First-principles data

Crystal  Space group  Case  Theory  Result  experiment
Ga2Al2P3Sb  Pm  -  MACE-MPA-0 (machine-learned potential)  G_H 38.09 GPa; Hill Young's modulus E_H 98.28 GPa; VRH Poisson's ratio 0.290; Vickers hardness H_V from an empirical formula 5.752 GPa; longitudinal sound velocity v_l (polycrystalline) 5.875 km s⁻¹; polycrystalline shear wave velocity 3.194 km s⁻¹  -
RuMn3Se8  R-3  -  PET-OMat-S (machine-learned potential)  G_H 119.0 GPa; Hill Young's modulus E_H 282.5 GPa; elastic constant C11 301.9 GPa; elastic constant C12 70.34 GPa; elastic constant C13 82.78 GPa; elastic constant C33 278.7 GPa  -
cobalt monoaluminide  Pm-3m  on the lattice of RhAl  MACE-MPA-0 (machine-learned potential)  G_H 66.16 GPa; Hill Young's modulus E_H 153.2 GPa; elastic constant C11 141.2 GPa; elastic constant C12 41.28 GPa; elastic constant C44 79.87 GPa; VRH Poisson's ratio 0.158  unstrained CoAl (B2, Pm-3m): Young's modulus 294 GPa
Sc8InGaN10  P-1  -  MACE-MPA-0 (machine-learned potential)  G_H 129.9 GPa; Hill Young's modulus E_H 317.1 GPa; VRH Poisson's ratio 0.221; longitudinal sound velocity v_l (polycrystalline) 8.543 km s⁻¹; polycrystalline shear wave velocity 5.113 km s⁻¹; Debye temperature Θ_D from the average sound velocity 747.7 K  -
Ru5Ni  P-6m2  -  MACE-MPA-0 (machine-learned potential)  G_H 173.0 GPa; Hill Young's modulus E_H 436.2 GPa; elastic constant C11 588.0 GPa; elastic constant C12 187.8 GPa; elastic constant C13 169.1 GPa; elastic constant C33 514.3 GPa  -
4H-zinc monosulfide  -  started as P63mc  GGA-PBEsol  G_H 34.43 GPa; Hill Young's modulus E_H 90.18 GPa; structural energy difference relative to the R3m form -0.64 meV per atom  ZnS (phase not stated): Young's modulus 75 GPa (polycrystal, CVD); ZnS (β, F-43m): shear modulus 31.2 GPa
NbSi7C8  P3m1  -  SevenNet-0 (machine-learned potential)  G_H 105.8 GPa; Hill Young's modulus E_H 270.8 GPa; elastic constant C11 360.7 GPa; elastic constant C12 138.0 GPa; elastic constant C13 109.9 GPa; elastic constant C33 406.1 GPa  -
Ca2Si  Fm-3m  -  r²SCAN  G_H 27.45 GPa; Hill Young's modulus E_H 66.80 GPa; elastic constant C11 88.91 GPa; elastic constant C12 14.51 GPa; elastic constant C44 22.35 GPa  -